formula & system & theory & remark & net s spin on the atom (in its PAW sphere) [electrons] & net p spin on the atom (in its PAW sphere) [electrons] & net d spin on the atom (in its PAW sphere) [electrons] \\
\hline
low-density a-InGaZnO4 model with ρ = 4.75 g·cm⁻³ & Zn atom (neighbours O at 1.89, 1.90, 2.03 and 2.04 Å; nearest metal In at 2.87 Å; 7.02 Å from the defect) at an O vacancy holding one H (charge 0; as H on metal; the missing O was bonded to 1 In, 1 Ga and 1 Zn; nearest metals In at 2.1 Å, Zn at 2.1 Å, Ga at 3.0 Å, Ga at 3.5 Å and Zn at 3.7 Å) & HSE06 on r2SCAN geometries & a learned potential made the glass; this form is never the stable one in HSE06 & 0.001 & 0.002 & 0.003 \\